{"formula": "CoMn4O8", "sg": "#12", "case": "600 K", "xc": "r2SCAN+U", "size of cubic forces relative to harmonic forces in per cent for classical thermal motion": 20, "percentage contribution of four-phonon processes to the scattering of heat-carrying phonons": 8, "percentage of κ_lat carried by phonon coherences": 13}
{"formula": "Ir5Sn7", "sg": "#107", "case": "600 K", "xc": "r2SCAN", "size of cubic forces relative to harmonic forces in per cent for classical thermal motion": 24, "percentage contribution of four-phonon processes to the scattering of heat-carrying phonons": 10, "percentage of κ_lat carried by phonon coherences": 20}
{"formula": "Au2Nb", "sg": "#191", "case": "600 K", "xc": "r2SCAN", "remark": "These force constants put the top of the spectrum at 198 cm⁻¹, where frozen waves give 189, so the fit is doubtful", "size of cubic forces relative to harmonic forces in per cent for classical thermal motion": 24, "percentage contribution of four-phonon processes to the scattering of heat-carrying phonons": 20, "percentage of κ_lat carried by phonon coherences": 2}
{"formula": "Ba2Pd(AsO4)2", "sg": "C2/m", "case": "at 300 K", "xc": "r2SCAN", "size of cubic forces relative to harmonic forces in per cent for classical thermal motion": 16, "percentage contribution of four-phonon processes to the scattering of heat-carrying phonons": 11, "percentage of κ_lat carried by phonon coherences": 7}
{"formula": "CrO(OH)", "sg": "Pmn21", "case": "at 300 K", "xc": "r2SCAN+U", "size of cubic forces relative to harmonic forces in per cent for classical thermal motion": 15, "percentage contribution of four-phonon processes to the scattering of heat-carrying phonons": 4, "percentage of κ_lat carried by phonon coherences": 0.00}
{"formula": "GdPS4", "sg": "#142", "case": "600 K", "xc": "r2SCAN", "size of cubic forces relative to harmonic forces in per cent for classical thermal motion": 23, "percentage contribution of four-phonon processes to the scattering of heat-carrying phonons": 12, "percentage of κ_lat carried by phonon coherences": 28}
{"formula": "O6Sr3W", "sg": "#14", "case": "300 K", "xc": "r2SCAN", "size of cubic forces relative to harmonic forces in per cent for classical thermal motion": 16, "percentage contribution of four-phonon processes to the scattering of heat-carrying phonons": 20, "percentage of κ_lat carried by phonon coherences": 28}
{"formula": "F2MoO2", "sg": "#63", "case": "300 K", "xc": "r2SCAN+rVV10", "size of cubic forces relative to harmonic forces in per cent for classical thermal motion": 14, "percentage contribution of four-phonon processes to the scattering of heat-carrying phonons": 19, "percentage of κ_lat carried by phonon coherences": 5}
{"formula": "KCdAs", "sg": "P4/nmm", "case": "at 300 K", "xc": "r2SCAN+rVV10", "size of cubic forces relative to harmonic forces in per cent for classical thermal motion": 24, "percentage contribution of four-phonon processes to the scattering of heat-carrying phonons": 7, "percentage of κ_lat carried by phonon coherences": 4}
{"formula": "P4SiSr4", "sg": "#137", "case": "600 K", "xc": "r2SCAN+rVV10", "size of cubic forces relative to harmonic forces in per cent for classical thermal motion": 27, "percentage contribution of four-phonon processes to the scattering of heat-carrying phonons": 8, "percentage of κ_lat carried by phonon coherences": 10}
{"formula": "AcIS", "sg": "#166", "case": "600 K", "xc": "r2SCAN+rVV10", "size of cubic forces relative to harmonic forces in per cent for classical thermal motion": 27, "percentage contribution of four-phonon processes to the scattering of heat-carrying phonons": 16, "percentage of κ_lat carried by phonon coherences": 5}
{"formula": "MnO4Ru", "sg": "#109", "case": "600 K", "xc": "r2SCAN+U", "size of cubic forces relative to harmonic forces in per cent for classical thermal motion": 20, "percentage contribution of four-phonon processes to the scattering of heat-carrying phonons": 5, "percentage of κ_lat carried by phonon coherences": 5}
{"formula": "Bi3InS6", "sg": "#160", "case": "300 K", "xc": "r2SCAN+rVV10", "size of cubic forces relative to harmonic forces in per cent for classical thermal motion": 19, "percentage contribution of four-phonon processes to the scattering of heat-carrying phonons": 15, "percentage of κ_lat carried by phonon coherences": 18}
{"formula": "defect chalcopyrite Al2Se4Zn", "case": "300 K", "xc": "r2SCAN", "size of cubic forces relative to harmonic forces in per cent for classical thermal motion": 17, "percentage contribution of four-phonon processes to the scattering of heat-carrying phonons": 7, "percentage of κ_lat carried by phonon coherences": 1}
{"formula": "O8Sn3Zn2", "sg": "#12", "case": "600 K", "xc": "r2SCAN", "size of cubic forces relative to harmonic forces in per cent for classical thermal motion": 22, "percentage contribution of four-phonon processes to the scattering of heat-carrying phonons": 10, "percentage of κ_lat carried by phonon coherences": 5}
{"formula": "FeO8W2Y", "sg": "#2", "case": "300 K", "xc": "r2SCAN+U", "size of cubic forces relative to harmonic forces in per cent for classical thermal motion": 15, "percentage contribution of four-phonon processes to the scattering of heat-carrying phonons": 7, "percentage of κ_lat carried by phonon coherences": 16}
{"formula": "SSeSi", "sg": "#14", "case": "600 K", "xc": "r2SCAN+rVV10", "size of cubic forces relative to harmonic forces in per cent for classical thermal motion": 22, "percentage contribution of four-phonon processes to the scattering of heat-carrying phonons": 25, "percentage of κ_lat carried by phonon coherences": 8}
{"formula": "α-CuI2O6", "case": "300 K", "xc": "r2SCAN", "size of cubic forces relative to harmonic forces in per cent for classical thermal motion": 17, "percentage contribution of four-phonon processes to the scattering of heat-carrying phonons": 14, "percentage of κ_lat carried by phonon coherences": 20}
{"formula": "AsTe3V3", "sg": "#176", "case": "300 K", "xc": "r2SCAN", "size of cubic forces relative to harmonic forces in per cent for classical thermal motion": 18, "percentage contribution of four-phonon processes to the scattering of heat-carrying phonons": 3, "percentage of κ_lat carried by phonon coherences": 3}
{"formula": "GeRb2Se4Zn", "sg": "#121", "case": "600 K", "xc": "r2SCAN+rVV10", "size of cubic forces relative to harmonic forces in per cent for classical thermal motion": 29, "percentage contribution of four-phonon processes to the scattering of heat-carrying phonons": 18, "percentage of κ_lat carried by phonon coherences": 15}
{"formula": "Al2CuF2O7Si2", "sg": "#62", "case": "600 K", "xc": "r2SCAN", "size of cubic forces relative to harmonic forces in per cent for classical thermal motion": 18, "percentage contribution of four-phonon processes to the scattering of heat-carrying phonons": 8, "percentage of κ_lat carried by phonon coherences": 19}
{"formula": "alpha-Br2Sr", "case": "300 K", "xc": "r2SCAN+rVV10", "size of cubic forces relative to harmonic forces in per cent for classical thermal motion": 22, "percentage contribution of four-phonon processes to the scattering of heat-carrying phonons": 13, "percentage of κ_lat carried by phonon coherences": 51}
{"formula": "Ir2K3O9Zr", "sg": "#194", "case": "300 K", "xc": "r2SCAN", "size of cubic forces relative to harmonic forces in per cent for classical thermal motion": 17, "percentage contribution of four-phonon processes to the scattering of heat-carrying phonons": 8, "percentage of κ_lat carried by phonon coherences": 9}
{"formula": "AlCuSe4Sn", "sg": "#82", "case": "300 K", "xc": "r2SCAN+rVV10", "size of cubic forces relative to harmonic forces in per cent for classical thermal motion": 19, "percentage contribution of four-phonon processes to the scattering of heat-carrying phonons": 10, "percentage of κ_lat carried by phonon coherences": 1}